Simulation summary

trigonal Pt3HfS8 [P-3m1], -1.5% (0001) biaxial strain by HISS+SOC => calculated bandgap energy 1.4 eV
ScAu2Sb [P4/mmm] by DFT-HSE06 => calculated bandgap energy 0.0 eV
LaPtAs [I41md], +1.5% biaxial strain in the (110) plane by HSE03 => calculated bandgap energy 0.0 eV
TiIr7 [Fm-3m] by DFT-PBEsol => calculated bandgap energy 0.0 eV